DFT results

PBE run on ScVBi [I4/mmm] finished: net moment = 0.00 μB per atom
PBEsol run on RuRhSiAs [Pmn2₁] finished: energy of formation = -0.59 eV per atom
Slack's formula on r2SCAN's elastic constants run on BaCdSnTe₄ [I4̄] finished: lattice thermal conductivity at 300 K by Slack's formula = 1.3 W/(m K)
PBE run on Li₅Lu₂B₂ [P6̄m2] finished: net moment = 0.00 μB per atom
PBE run on RbSbB₂O₆ [Cc] finished: net moment = 0.00 μB per atom
HSE06 run on alpha-Ag₃VO₄ finished: calculated band gap = 1.99 eV
r2SCAN run on MgZrNb₂N₄ [Pmma] finished: volume = 10.8 Å³ per atom
r2SCAN run on Rh2As [Pnma] finished: net moment = 0.00 μB per atom
r2SCAN run on ZrMnRh₂ [Fm3̄m], without spin polarization finished: volume = 15.1 Å³ per atom
PBE run on Ag₃Hf₂F₁₄ [C2/m] finished: calculated least direct gap = 0.33 eV
r2SCAN run on SbBO₄ [I4̄] finished: density = 4.13 g/cm³, cohesive energy = 5.08 eV/atom
r2SCAN run on K₂S₂O₇ [P1] finished: calculated band gap = 6.12 eV
r2SCAN run on CuGeF₇ [Imma] finished: energy to give off F2 = 1.18 eV per molecule, mass that the first step gives off as F2 = 7.1 %
HSE06 run on LiBa₄AsSe₃ [P3m1] finished: calculated least direct gap = 2.19 eV
r2SCAN run on CoMnSi₂N₄ [Pc] finished: energy of formation = -0.87 eV per atom
r2SCAN run on K2MnCl2F4 [I4/mmm] finished: volume = 21.1 Å³ per atom